Si2CGe in P3m1, v_Si[0] defect (next to 4 Ge), 32-atom host supercell / GGA-PBEsol / average outward movement of the atoms coordinating the defect site: -0.418 Å / greatest distance moved by any host atom: 0.468 Å
SrAl2Si2 in P-3m1, (10-11) surface, 13.1 Å film / GGA-PBEsol (remark: doubtful) / DOS within ~0.2 eV of EF: 0.084 states/eV per atom
zirconium titanate in Pnc2 / PET-OMat-S (machine-learned potential) / average volume per atom: 11.7 Å^3/atom
SnSi4C5 in I-4, Sn_Si[0] defect, 30-atom host supercell / GFN1-xTB (tight binding) / calculated largest eigenvalue gap in the neighborhood of the Fermi level: 1.994 eV / calculated electronic gap between occupied and empty levels: 1.994 eV